Simulation summary

Within ωB97M-V//ωB97X-D3(BJ), gaseous PtMe(PMe3) (name: methyl(trimethylphosphine)platinum) (remark: not checked against measurements) is found to have an adiabatic ionization energy (AIE) of 6.09 eV.
Within ωB97M-V/SMD//B3LYP-D4, the aqueous cleavage of the Si-H bond of Si-H on the dimer of a nine-atom cage cut from Si(100) and capped with H (a cluster model of silicon) by F⁻ with NH4⁺ (reactants plus 3 explicit H2O, preformed etchant complex conc. 1 M, associative mechanism) (remark: this method missed its lab check) is found to have a complexation free energy at 25 °C (reactant complex minus separated reactants) of 28.0 kJ mol⁻¹, a Gibbs free energy change at 25 °C from the separated reactants to transition state 1 (Si-F bond-forming step) of 65.4 kJ mol⁻¹, a free energy of the adduct intermediate relative to the isolated reactants at 25 °C of 55.9 kJ mol⁻¹, a Gibbs free energy of TS2 (Si–H bond cleavage with H transfer) relative to the separated reactants at 25 °C of 121.3 kJ mol⁻¹ and a Gibbs energy ΔG of the post-reactive complex relative to the reactants at infinite separation (25 °C) of -8.6 kJ mol⁻¹.
Within one-shot HSE06 on r2SCAN+rVV10 orbitals and geometries, a slab model of the tetragonal ZrO₂ (112) surface (P42/nmc, free-standing, 8 cation layers) (Miller indices referred to a 3.6 × 3.6 × 5.2 Å cell, 1 HCl adsorbed per 37 Å² surface cell on each side) (remark: not checked against measurements; the bare film is only metastable; it may have no barrier to the lower form; only metastable) is found to have an adsorption energy per HCl relative to the bare film (negative if favorable) of -2.428 eV.
Within r2SCAN on r2SCAN+rVV10 geometries, a surface Ru atom (bonded to O and 9 Ru, and to S of the adsorbate; 1.1 Å below the adsorbate-free surface's top heavy atom; one of 3 alike) beside adsorbed atomic S on Ru(0001), with a quarter layer of O in hcp hollows (2×2) (coverage 0.99 per nm²) is found to have a Bader atomic charge q(Ru) in the electronic ground state of 0.32 e and a Ru Bader charge (core-hole state, incl. hole charge) of -0.02 e.